With HSE06, we obtain for B₃C₃Lu (P-62m, No. 189) a calculated band gap of 1.06 eV.